{"formula": "Pb3HgTe4", "sg": "P4/mmm", "case": "at 8 GPa", "xc": "GFN1-xTB (tight binding)", "mean atomic volume [Å3/atom]": 27.3}
{"formula": "C18H10Cl2O2Te2", "sg": "P21/c, #14", "xc": "r²SCAN+D4", "mean atomic volume [Å3/atom]": 12.3}